{"formula": "monoclinic zirconium oxide", "sg": "P21/c", "case": "chlorine at the oxygen position complexed with carbon at the oxygen position (ClO–CO), charge-state-specific ground-state geometry", "xc": "HSE", "remark": "not checked against measurements", "V_rel (q = +3, EF = VBM) [Å³]": 9.3, "relaxation volume (charge state +3, electron reservoir at the CBM) [Å³]": 7.6, "gradient of formation energy against tensile biaxial strain, (001) plane, charge +3, p-type limit (EF at VBM) [meV/%]": -9, "dE_f/dε (uniaxial stress ∥ [100], tensile ε > 0, q = +3, EF = E_VBM) [meV/%]": 31}
{"formula": "Mo3Si", "sg": "Pm-3n", "case": "free-standing 0.92 nm thick (100) film, 7 atomic layers, both faces Mo/Si-terminated, 300 K, current along the more conductive in-plane <100> axis", "xc": "PBEsol on rescaled r²SCAN geometries", "remark": "not checked against measurements", "width-normalized ballistic conductance [G₀/nm]": 8.51, "conductance per unit cross-section in the ballistic limit [×10¹⁵ S/m²]": 0.723, "ballistic conductance per area normalized to the bulk value": 0.892, "relative conductivity σ/σ_bulk (constant-τ approximation, same τ for both)": 0.578}
{"formula": "(10-10)-oriented AlN whose outermost Al atoms each carry one NH2 and whose outermost N atoms each carry one H", "case": "surface N atom (bonded to 2 H and Al, and to Mo of the adsorbate; 0.1 Å above the adsorbate-free surface's top heavy atom) beside intact adsorbed MoO2Cl2, coverage = 1.08/nm2", "xc": "r²SCAN on r²SCAN+rVV10 geometries", "ground-state QTAIM charge of N [e]": -1.56, "final-state partial charge on N from Bader analysis, including the charge of the core hole [e]": -1.42}
{"formula": "monoclinic gallia", "case": "oxygen monovacancy complexed with nitrogen at the oxygen position (VO–NO), O sites with 4 Ga ligands, mean bond length 2.01 Å, and 3 Ga ligands, mean bond length 1.87 Å, net spin moment 1 μB when the charge is +2 and 0 μB when it is +1, metastable geometry at charge +1", "xc": "r²SCAN + one-dimensional multiphonon theory with HSE06 coupling", "remark": "other routes probably dominate; such values missed their lab check badly, and real capture can be far faster", "electron capture cross section by direct multiphonon emission at room temperature for the defect in charge state +2 [cm²]": 1.3e-15}
{"formula": "alpha-quartz silicon dioxide", "case": "zirconium at the silicon position complexed with sulfur at the oxygen position (ZrSi–SO), total magnetic moment 1 μB for q = -1 and 0 μB for q = -2", "xc": "r²SCAN", "remark": "it has rearranged away from the named sites; such values missed their lab check", "E_rel (q = -1, from the q = -2 geometry) [eV]": 2.08}
{"formula": "diamond (carbon)", "case": "carbon self-interstitial (C_i), charge +1, D2 but nearly D2d symmetry, atom: the defect's C, with 3 C as neighbours", "xc": "r²SCAN", "largest eigenvalue of the on-site force-constant matrix (all other atoms held fixed) [eV/Å²]": 94.2, "self-force constant along the middle principal axis with the rest of the lattice frozen [eV/Å²]": 61.2, "self-force constant along the softest principal axis with the rest of the lattice frozen [eV/Å²]": 17.0}
{"formula": "an extra Rh atom in amorphous Hf2Si2O5N2", "case": "charge 0, mean over cells' lowest sites", "xc": "r²SCAN", "remark": "this method missed its lab check; a learned potential made the glass", "NN distance around Rh [angstrom]": 2.12}
{"formula": "gas-phase abstraction step [Cu(dmap)2] + OH → [Cu(CH3N(CH3)CH2C(CH3)O)(dmap)] + H2O", "case": "dmap: 1-dimethylamino-2-propoxide", "xc": "transition-state theory with Eckart tunneling on PBE0-D3(BJ)//ωB97X-D3(BJ)", "remark": "not checked against measurements; spin-contaminated; overstated, as the saddle lies below the reactants", "log₁₀ of the second-order rate constant (cm³ molecule⁻¹ s⁻¹) in the infinite-pressure limit at 100 °C": -9.3, "log₁₀ of the second-order rate constant (cm³ molecule⁻¹ s⁻¹) in the infinite-pressure limit at 200 °C": -9.3, "log₁₀ of the second-order rate constant (cm³ molecule⁻¹ s⁻¹) in the infinite-pressure limit at 300 °C": -9.6, "log₁₀ of the second-order rate constant (cm³ molecule⁻¹ s⁻¹) in the infinite-pressure limit at 400 °C": -10.0}
{"formula": "amorphous Ga-Zn mixed oxide with a molar Ga-to-Zn ratio of 1:1", "case": "Zn atom (neighbours O at 2.00, 2.01 and 2.03 Å; H at 1.62 Å; nearest metal Ga at 2.77 Å; 1.59 Å from the defect) at an O vacancy holding one H (charge 0; as H on metal; the missing O was bonded to 1 Ga and 2 Zn; nearest metals Zn at 1.6 Å, Ga at 1.9 Å, Zn at 1.9 Å, Ga at 3.3 Å and Ga at 3.4 Å)", "xc": "LAK on r²SCAN geometries", "remark": "a learned potential made the glass; this form is never the stable one in HSE06", "local s spin magnetization inside the PAW sphere [electrons]": -0.006, "p-orbital spin population in the atom's PAW sphere [electrons]": 0.011, "local d spin magnetization in the PAW sphere [electrons]": 0.030}
{"formula": "ZrSiO4", "sg": "I41/amd", "case": "F on O's site next to interstitial H, charge -1, spin 1/2, about C1 symmetry, nucleus: O with 1 Si at 1.61 Å and 2 Zr at 2.19 Å, 2.19 Å from the atom with the most spin, the higher in isotropic coupling's size of 2 such", "xc": "DD-PBE0 on HSE06 geometries", "Fermi contact hyperfine coupling a_iso of ¹⁷O [MHz]": 4.66, "A_dip(¹⁷O) (A∥ = A_iso + 2A_dip) [MHz]": -1.57, "spin-up minus spin-down electron count in the atom's Voronoi cell [electrons]": 0.034}
{"formula": "interstitial O in amorphous In-Ga oxide (In:Ga = 1:1)", "case": "charge -2, as an oxide ion, with O bonded to Ga at 1.94 Å, In at 2.10 Å, In at 2.10 Å", "xc": "r²SCAN", "remark": "a learned potential made the glass", "highest harmonic wavenumber of the defect with the host atoms frozen [cm^-1]": 605, "Bader charge on that O atom [e]": -1.30}
{"formula": "short-circuited W(110)/Pca2_1-Hf0.5Zr0.5O2(001)/W(110) heterostructure", "case": "8 cation planes thick, ordered alloy, bcc W strained to fit the film, abrupt single-domain model, polarization counted from cubic fluorite, with Ta in place of the metal of the electrode's first plane at its top interface, at the top electrode", "xc": "PBEsol on r²SCAN+rVV10 geometries", "remark": "the same calculation in r2SCAN+rVV10 missed its lab check; includes any change in the interface's bonding", "change in electron Schottky barrier height on polarization reversal (P away from minus toward the electrode) [eV]": -0.05}
{"formula": "monoclinic hafnium dioxide", "case": "niobium at the hafnium position complexed with nitrogen at the oxygen position (NbHf–NO), charge-state-specific ground-state geometry", "xc": "r²SCAN", "remark": "not checked against measurements", "lowest principal elastic dipole moment at charge 0 (positive sign: defect expands the lattice) [eV]": -4.8, "intermediate eigenvalue of the elastic dipole tensor in charge state 0 (positive for lattice expansion) [eV]": -2.4, "highest principal component of the elastic dipole tensor, P_max (charge state 0, positive for expansion of the host) [eV]": -0.9}
{"formula": "YAG (yttrium aluminum garnet)", "case": "iron interstitial (Fe_i)", "xc": "r²SCAN", "remark": "this charge state isn't settled", "Bader charge of the Fe atom in charge state +4 [e]": 1.80}
{"formula": "2H-molybdenum(IV) sulfide", "case": "sulfur monovacancy complexed with nitrogen at the sulfur position (VS–NS), 2H, expt. lattice, q = -1, defect point group C_3v", "xc": "GGA-PBEsol", "⟨d(N–Mo)⟩ over 3 Mo neighbors of the defect N [angstrom]": 1.940}
{"formula": "Na/Ga co-doped rocksalt ZnO with 16.7% Na and 16.7% Ga on the cation sites", "case": "zero stress, one Zn32Na8Ga8O48 special quasirandom structure (SQS)", "xc": "HSE06 on r²SCAN+rVV10 geometries", "remark": "this method missed its lab check", "computed band gap Eg (counting any defect levels) [eV]": 2.94}